Simulation summary

- ordered Sn0.5Ge0.5O2 (I-4m2), (100) facet, 7.8 Å film: DFT-r2SCAN electron affinity 4.9 eV
- tetragonal HfO2, (100) facet, 3.5 Å film: HSE06@PBE electron affinity 1.6 eV [experimental value: HfO2 (phase not stated): electron affinity 2.7 eV]
- GaAl2P3 (P3m1), (11-20) surface, 9.7 Å film: DFT-HSE06 electron affinity 4.4 eV
- ordered W0.5Mo0.5Se1.5Te0.5 (Pmn21), two-dimensional (2D) nanosheet, 2 layers: r²SCAN+rVV10 (remark: doubtful) electron affinity 4.5 eV